Formula; Space group; Method; Result
Ni3V2O8; P21/c; r2SCAN+U; "elastic shear modulus 51 GPa; elastic modulus (E) 129 GPa"
lutetium vanadium oxide LuV₂O₆; P-1; r2SCAN+U; "maximum local magnetic moment 0.70 μ_B; saturation magnetisation μ_0M_s 0.00 T"